Calculated properties

At the r2SCAN level, a (100)-oriented surface of Bi₄W₂O₁₁Te (P2/c, monoclinic) shows an ionization potential of 5.3 eV.
At the r2SCAN level, a (10-14)-oriented surface of NaSbSe₂ (R-3m, rhombohedral) shows an ionization potential of 4.5 eV.
According to r²SCAN+rVV10, a (011)-oriented surface of SrCu₂O₄ (Fmmm, orthorhombic) has an ionization potential of 5.6 eV.
At the r²SCAN+rVV10 level, a (001)-oriented surface of ordered Cd₀.₅Zn₀.₅Cl₂ (P-42m, tetragonal) shows an ionization potential of 8.1 eV.
At the r2SCAN level, a (11-20)-oriented surface of Na₂LiTaNb₂O₆ (P3m1, trigonal) shows an ionization potential of 2.6 eV.
At the r²SCAN+rVV10 level, a (100)-oriented surface of Tb₂MnO₄(PO₄) (I-4m2, tetragonal) (remark: 4f levels left out) shows an ionization potential of 6.4 eV.
According to r²SCAN+rVV10, a (0001)-oriented surface of CsKSb (R-3m, rhombohedral) has an ionization potential of 2.0 eV.
According to r2SCAN, a (121)-oriented surface of LaAlO₃ (Imma, orthorhombic) has an ionization potential of 6.4 eV.
At the r²SCAN+U level, a (100)-oriented surface of NiCr₂O₇ (I4₁/a, tetragonal) shows an ionization potential of 8.3 eV.
According to r2SCAN, the (102) surface of HgBe3Te4 (C2) has an ionization potential of 5.5 eV.
According to r²SCAN+rVV10, a (100)-oriented surface of GeSe₂ (P2₁/c, monoclinic) has an ionization potential of 6.0 eV.
According to r2SCAN, the (110) surface of ZnSiN2 (I-42d) has an ionization potential of 6.1 eV.